Calculated properties

Compound & Symmetry & System & Method & Remark & Result \\
\hline
reaction AlH2(EtCp)* → AlH2* + (EtCp)* on Al-terminated Ni2Al3(10-11) & - & - & harmonic transition-state theory on RPBE//rev-vdW-DF2 & an adsorbate's ring lies on the surface, and has nearly left its metal & 200 °C forward rate constant, log10(k/s⁻¹) 13.0; 300 °C forward rate constant, log10(k/s⁻¹) 13.1; 400 °C forward rate constant, log10(k/s⁻¹) 13.1 \\
amorphous indium gallium zinc oxide with an atomic ratio of In:Ga:Zn = 1:3:2 & - & In atom (bonded to 6 O; 3.93 Å from the defect) at interstitial H (charge -1; as a hydroxyl; nearest metals Ga at 2.5 Å, Zn at 2.5 Å, Zn at 2.6 Å, Ga at 2.7 Å and In at 2.9 Å) & r2SCAN & such values missed their lab check, which had only other elements; a learned potential made the glass; metals trap two of the electrons, and in HSE06 such forms are almost never as stable as charge +1; includes a lasting rearrangement of the glass & ¹¹⁵In NMR quadrupolar coupling parameter C_Q -76 MHz; electric-field-gradient (EFG) asymmetry η 0.67 \\
the reaction AlH3(N(CH3)3)* → AlH2(N(CH3)3)* + H* on Al-terminated Al3Ta(110) precovered with 7.2 Br per nm² & - & 1.4 nm² cell & r²SCAN+rVV10//rev-vdW-DF2 & the same calculation in rev-vdW-DF2 missed its lab check on clean surfaces' barriers; the layer has a lower arrangement that the search missed; the surface itself rearranges; may include a further rebuilding of the surface; it binds differently on the clean surface; the clean surface's value is doubtful & change in transition-state energy from the clean surface, with both energies relative to the gas 1.04 eV \\
amorphous In-Ga-O with In:Ga = 1:1 & - & Ga atom (bonded to 4 O; to 5 O without the defect; 2.94 Å from the defect) at an O vacancy (charge +2; the missing O was bonded to 1 In and 2 Ga; nearest metals Ga at 1.7 Å, Ga at 1.8 Å, In at 2.1 Å, Ga at 2.9 Å and Ga at 3.2 Å) & r2SCAN & such values missed their lab check; a learned potential made the glass; includes a lasting rearrangement of the glass & ⁷¹Ga quadrupole coupling constant (C_Q) 15.2 MHz; electric-field-gradient (EFG) asymmetry η 0.38 \\
bare (010) surface of NiSi (space group Pnma, b < a and b < c) & - & surface Si atom (bonded to 3 Ni and Si, and to Si of the adsorbate; 0.5 Å above the adsorbate-free surface's top heavy atom) beside intact adsorbed SiH2, adsorption density 0.89 nm⁻² & PBEsol ΔSCF on r²SCAN+rVV10 geometries & its lab check passed, but had no case like this; the thin slab distorts; the surface is metastable, as it has a lower form; at best metastable, as a reacted form is lower; a bond of the surface opens & Si 2p3/2 core-level binding energy relative to E$_{F}$ (calibrated against one experimental peak) 99.36 eV; binding energy offset of the silicon 2p3/2 photoemission peak from the substrate's own peak -0.41 eV \\
amorphous Ga-Zn-O with Ga:Zn = 1:2 & - & O atom (bonded to 3 Ga and 1 Zn; 3.48 Å from the defect) at interstitial H (charge +1; as a hydroxyl; nearest metals Zn at 2.3 Å, Zn at 2.4 Å, Ga at 2.5 Å, Zn at 2.8 Å and Zn at 3.0 Å) & r2SCAN & not checked against measurements; a learned potential made the glass; without the cell's charged background, about 0.2 eV higher per unit of positive charge; with the core hole its sign may differ & O 1s BE shift (initial state only) vs. mean O BE of the defect-free film -0.17 eV; O 1s binding energy shift without final-state effects, relative to the same atom in the absence of the defect 0.07 eV \\
O interstitial in amorphous In-Ga-O (In:Ga = 1:5) & - & - & DD-PBE0 & a learned potential made the glass; not checked against measurements; a lower hop is often missed & standard deviation over sites of the lowest single-hop barrier (charge -2, the spare oxide ion moves on) 0.32 eV \\
amorphous In-Ga-O with In:Ga = 1:2 & - & O atom (bonded to 2 In and 1 Ga; to 3 In and 1 Ga without the defect; 1.53 Å from the defect) at interstitial H (charge +1; as a hydroxyl; nearest metals Ga at 2.3 Å, In at 2.4 Å, In at 2.6 Å, Ga at 2.7 Å and In at 2.9 Å) & r2SCAN & such values missed their lab check; a learned potential made the glass & NQCC C_Q for ¹⁷O 3.70 MHz; electric-field-gradient (EFG) asymmetry η 0.63 \\
ZrSSe (S-Zr-Se from the top) on GaSe in the AbbA BaC stacking & - & stacking listed bottom to top, anions in uppercase, layers strained to a common in-plane lattice constant & HSE06 on r²SCAN+rVV10 geometries & not checked against measurements & computed VBM–CBM gap 1.2 eV \\
gaseous MoO2Cl2(py) & - & name: dichlorodioxo(pyridine)molybdenum & binary-encounter-Bethe (BEB) theory on G0W0 levels//ωB97X-D3(BJ) & not checked against measurements & total electron-impact ionization cross section at 100 eV 26.6 Å²; total electron-impact ionization cross section at 200 eV 21.5 Å²; total electron-impact ionization cross section at 500 eV 12.8 Å²; total electron-impact ionization cross section at 1000 eV 7.78 Å² \\
amorphous indium gallium zinc oxide with an atomic ratio of In:Ga:Zn = 1:2:1 & - & Zn atom (with a share of the trapped electrons; neighbours O at 1.97, 2.02 and 2.22 Å; nearest metal Ga at 2.44 Å; 2.02 Å from the defect) at an O vacancy with one H 2.4 Å away (charge -1; as H on metal; the missing O was bonded to 3 Ga; the metals nearest to the vacant site are Ga at 1.4 Å, Zn at 2.0 Å, Ga at 2.3 Å, Zn at 3.0 Å and Ga at 3.2 Å) & HSE06 on r²SCAN geometries & such values missed their lab check; a learned potential made the glass; metals trap two of the electrons, and in HSE06 such forms are almost never as stable as charge +1; the sign means little, as η is near 1 & ⁶⁷Zn quadrupole coupling C_Q (eQV_zz/h) -29.5 MHz; electric-field-gradient (EFG) asymmetry η 0.88 \\
cubic zirconium(IV) carbide & #225 & substitutional bismuth on the zirconium site & PBEsol on r²SCAN geometries & not checked against measurements & Bi impurity formation energy, referenced to bulk Bi and bulk Zr 7.70 eV \\
decomposition of SiH$_{4}$* to SiH$_{3}$* + H* over silicon-terminated Mo$_{3}$Si(110) with preadsorbed iodine (6.7 atoms/nm²) & - & in-plane cell area 1.35 nm² & rev-vdW-DF2 & not checked against measurements; an adsorbed state may be short-lived & ΔE$_{rxn}$ (species adsorbed separately) 0.30 eV \\
Ga$_{2}$O$_{3}$ with an amorphous structure & - & reaction Ga-O + HF → Ga-F + H-O of one molecule with one Ga-O bond, one representative bond, d(Ga–O) = 1.9 Å, forming ∠Ga–O–Ga = 101° and 137°, attacked Ga bound to 4 O, leaving O to 3 Ga & rev-vdW-DF2 on r²SCAN+rVV10 geometries & the same calculation in r2SCAN+rVV10 missed its lab check on reaction energies; a learned potential made the glass; other bonds change too; the search is unsure in glasses with a metal; the molecule falls apart with no barrier; includes a lasting rearrangement of the glass & E(product) − E(empty glass) − E(free molecule) -0.07 eV \\
antipolar Pbca phase of ZrO$_{2}$ with Ga substituted on 6.25% of the cation sites and 1.56% of the O sites vacant for charge compensation & - & in-plane lattice fixed to the polar phase's (111) plane at +2% biaxial strain, most stable orientation of this phase, one Zr$_{30}$Ga$_{2}$O$_{63}$ special quasirandom structure & HSE06 on r²SCAN+rVV10 geometries & not checked against measurements & computed VBM–CBM gap (counting any defect levels) 5.3 eV \\
Sn_n cluster (n = 4) on silylated α-cristobalite SiO$_{2}$(101) (OSiMe3 coverage 2.4 nm⁻², OH coverage 2.4 nm⁻²) & - & not reacted with the substrate & HSE06+D3(BJ)//r²SCAN+rVV10 & the same calculation in r2SCAN+rVV10 missed its lab check; may include a change of the surface itself & flat-lying to heaped or upright conversion energy -0.20 eV \\
SiC & F-43m & in compression along [110], other stresses relaxed & HSE06 on r²SCAN geometries & not checked against measurements; in r2SCAN an instability sets in before the peak & compressive strength of the perfect crystal (estimated at the strain of the r²SCAN stress peak) 147.0 GPa \\
ZrAl3 & I4/mmm & (101) surface, D023 structure, 15.6 Å slab, relaxed in the 1×1 cell, cut between atomic planes 0.49 Å apart, with Al outermost on both sides, on one of the slab's two faces, for the Al atom 1.26 Å below the outermost atom & r2SCAN & - & outward relaxation relative to the bulk-terminated position 0.08 Å; magnitude of the lateral shift from the unrelaxed bulk position 0.03 Å; Bader charge -0.47 e; nearest-neighbour Al-Al distance 2.83 Å \\
baddeleyite (zirconium(IV) oxide) & - & complex formed by substitutional tantalum on the zirconium site and hydrogen in an interstitial position, -1 charge state, S = 1/2, symmetry close to C1 & PBEsol on HSE06 geometries & - & total hydrogen spin population 0.01 electrons; total oxygen spin population 0.26 electrons; total tantalum spin population 0.49 electrons; total zirconium spin population 0.25 electrons \\
tetragonal zirconium(IV) silicate & #141 & complex formed by substitutional fluorine on the oxygen site and substitutional yttrium on the zirconium site, net charge 0 e & r2SCAN & - & q$_{Bader}$(O) averaged over 3 atoms 3.3 Å from the defect center -1.49 e; q$_{Bader}$(O) averaged over 3 atoms 3.5 Å from the defect center -1.49 e \\
polar orthorhombic (Pca21) HfO2 with Si on 3.12% of the cation sites and Ce on 3.12% of the cation sites & - & stress-free, one quasi-random Hf30SiCeO64 cell, uniform polarization reversal through the tetragonal structure & r²SCAN+rVV10 & the tetragonal structure is distorted & anion switching displacement relative to the cations (mean) 0.523 Å; Z* of an anion averaged over its travel -1.93 e \\
MFM capacitor at 0 V (ferroelectric: tetragonal P4mm PbZr$_{0.5}$Ti$_{0.5}$O$_{3}$ (001), both electrodes: Ir (001)) & - & 16 cation planes thick, ending in (Zr,Ti)O2 below and PbO above, ordered alloy, fcc Ir strained to fit the film, abrupt single-domain model, polarized away from the top interface & TASK on r²SCAN+rVV10 geometries & the same calculation in HSE06 missed its lab check; a band edge is near the Fermi level in r2SCAN+rVV10, so carriers may spill into the film & Φ$_{n}$ (P pointing away from the interface) 1.77 eV; Schottky barrier for electrons Φ$_{Bn}$ (P toward the contact) 0.39 eV; hole Schottky barrier height with polarization pointing away from the interface 1.66 eV; hole barrier Φ$_{h}$ at the interface with positive bound polarization charge 3.03 eV \\
theta-aluminum(III) oxide & - & substitutional nitrogen on the oxygen site, 3-fold Al-coordinated O site, mean distance 1.79 Å, total magnetic moment 0 μB for q = +1 and 1 μB for q = 0 & r2SCAN & - & mass-weighted atomic displacement between the relaxed +1 and 0 charge states 3.27 amu^½ Å; largest atom displacement on changing charge state, +1/0 0.50 Å \\
H$_{2}$(ads) on RuAl(100) (Al-term., 7.4 CH$_{3}$/nm² preadsorbed) & - & in-plane cell area 1.07 nm² & RPBE//rev-vdW-DF2 & the same calculation in rev-vdW-DF2 missed its lab check on clean surfaces; a stray imaginary mode, so a lower structure may lie near & binding energy to the surface (negative if bound) 0.01 eV; adsorption energy relative to that on the clean surface (positive = destabilized) 0.00 eV \\
clean In$_{0.5}$Ga$_{0.5}$As(110) surface & - & recoil ejection of As from the surface, As given 7.593 eV along the outward surface normal, 2 As-Ga and 1 As-In bonds to the rest of the surface, Δz = 0.18 Å below the highest atom, 1.46 nm² cell, 0 K, single run & r²SCAN molecular dynamics & - & force on arsenic directed back towards the surface at 138.56 fs 0.54 eV/Å; force on arsenic directed back towards the surface at 174.14 fs 0.28 eV/Å \\
tetragonal GaAlSb$_{2}$ & #115 & carbon in an interstitial position, ordered alloy & DD-RSH-CAM & a lower state may be missing; spin-orbit coupling matters here, and is left out; a charge may not be stable; this method missed its lab check & (0/-) CTL above the VBM 0.79 eV; (0/-) CTL below the CBM 0.37 eV \\
ferroelectric orthorhombic hafnium(IV) oxide & - & substitutional indium on the hafnium site, total spin moment of 2 μB in the +1 charge state and 1 μB in the 0 charge state & r2SCAN & the same atoms are lower as another defect; one charge would lose its carrier to a band; from an extrapolated curve; such barriers missed their lab check, and real ones can be far lower & classical barrier to hole trapping by the defect in charge state 0, from configuration-coordinate curves 0.22 eV; Marcus activation energy for hole capture by the defect in charge state 0 0.23 eV \\
a shorted capacitor of polar (Pca21) HfO2 (111) between Pd(111) electrodes & - & 6 cation planes thick, fcc Pd strained to fit the film, abrupt single-domain model, polarization counted from cubic fluorite & LDA on r²SCAN+rVV10 geometries & the same calculation in HSE06 missed its lab check & Φ$_{n}$ (P pointing away from the interface) 2.28 eV; Schottky barrier for electrons Φ$_{Bn}$ (P toward the contact) 2.11 eV; hole Schottky barrier height with polarization pointing away from the interface 1.99 eV; hole barrier Φ$_{h}$ at the interface with positive bound polarization charge 2.15 eV \\
adsorbed AlH(CH$_{3}$)Cl splitting into adsorbed AlHCl and CH$_{3}$ on θ-CuAl$_{2}$(101) (Al/Cu-terminated) & - & - & harmonic transition-state theory on RPBE//rev-vdW-DF2 & - & 200 °C forward rate constant, log10(k/s⁻¹) 6.6; 300 °C forward rate constant, log10(k/s⁻¹) 7.7; 400 °C forward rate constant, log10(k/s⁻¹) 8.4; log10 of the reverse rate coefficient in s⁻¹ per surface site at 300 °C, for unit coverages of the reacting species 7.7; log10 of the reactive sticking coefficient at 300 °C -3.5 \\
cubic boron nitride & #216 & chromium in an interstitial position, neutral charge state & PBEsol & from a small supercell, whose images affect the defect strongly; rough, as a distortion around the defect is nearly unstable & k$_{stretch}$(Cr–B) for the nearest B 21.1 eV/Å²; radial force constant k$_{r}$ between Cr and each of the 2nd to 3rd closest neighbouring B atoms 19.6 eV/Å²; spring constant along the line from chromium to the 4th closest boron atom 17.8 eV/Å²; force constant k of the Cr–N stretch (2 nearest N atoms) 17.5 eV/Å²; spring constant for stretching between chromium and the 3rd closest nitrogen atom 16.2 eV/Å²; Cr–N stretching force constant for the 4th to 5th nearest N atoms 15.9 eV/Å² \\
perfect body-centred cubic Mo & - & T = 0 K, pulled ⊥ (110), fixed transverse lattice, no shear, minimal cell (no slip possible), σ > 0 in tension & r2SCAN & - & normal stress at 0% strain -0.1 GPa; normal stress at 3% strain 11.5 GPa; normal stress at 6% strain 21.1 GPa; normal stress at 9% strain 28.9 GPa; normal stress at 12% strain 34.6 GPa; normal stress at 15% strain 38.7 GPa \\
clean Ge(111)-2×2 adatom surface & - & reaction GeH3Cl(g) → GeH3* + Cl* (dissociative adsorption; GeH3 goes to the Ge rest atom and Cl to the Ge adatom) at an adatom and the nearest rest atom (bare Ge and bare Ge), A = 1.66 nm² per surface cell & r²SCAN+rVV10 & this method missed its lab check on barriers & activation barrier relative to the adsorbed state 0.18 eV; E$_{TS}$ relative to separated reactants -0.19 eV; E$_{a}$,rev 1.24 eV; max(E$_{j}$ − E$_{i}$) over all states i and later states j of the reaction path 0.18 eV \\